First-principles data

zinc-blende SiC, V(C)-O(C) pair, 3C polytype, charge +1, spin 1/2, about Cs symmetry, nucleus: C with 4 Si at 1.87 to 1.90 Å, 1.87 Å from the atom with the most spin, mean of 2 alike by DFT-HSE06 => principal ¹³C hyperfine coupling constant of smallest magnitude 20.4 MHz, intermediate-magnitude principal value of the ¹³C hyperfine tensor 20.7 MHz, principal ¹³C hyperfine coupling constant of largest magnitude 37.6 MHz, core-polarization contribution to the ¹³C isotropic hyperfine coupling constant -5.62 MHz